{"compound": "Sc2TiSe4", "space_group": "Cmmm", "method": "DFT-PBEsol", "incompressibility [GPa]": 68}
{"compound": "PbSn2Ir3", "space_group": "R32, No. 155", "method": "DFT-PBEsol", "incompressibility [GPa]": 163}
{"compound": "Al4SnAs2Se", "space_group": "I-42m", "method": "PET-MAD-S 1.6 (machine-learned potential)", "incompressibility [GPa]": 60}
{"compound": "Mo3TaW2", "space_group": "Cmm2, No. 35", "method": "EAM (force field)", "incompressibility [GPa]": 269}
{"compound": "Ca2CdBr6", "space_group": "C2/m", "method": "SevenNet-l3i5+D3(BJ) (machine-learned potential)", "incompressibility [GPa]": 15}
{"compound": "Ir4YCa", "space_group": "F-43m, No. 216", "method": "DFT (r2SCAN)", "incompressibility [GPa]": 198}
{"compound": "CuW2", "space_group": "P-3m1, No. 164", "method": "hybrid DFT (HSE06)", "incompressibility [GPa]": 258}
{"compound": "MoTaS3Te", "space_group": "P3m1, No. 156", "method": "HSE06+D3(BJ)", "incompressibility [GPa]": 70}
{"compound": "Nb2Ti2C3N", "space_group": "Cmmm, No. 65", "method": "PET-MAD-S 1.6 (machine-learned potential)", "incompressibility [GPa]": 245}
{"compound": "Si7Ge", "space_group": "I-42m, No. 121", "method": "DFT (r2SCAN)", "incompressibility [GPa]": 94}
{"compound": "Ga2Ir2Gd", "space_group": "I4/mmm, No. 139", "method": "DFT (r2SCAN)", "incompressibility [GPa]": 145}
{"compound": "LiScSSe", "space_group": "P3m1", "method": "DFT (r2SCAN)", "incompressibility [GPa]": 52}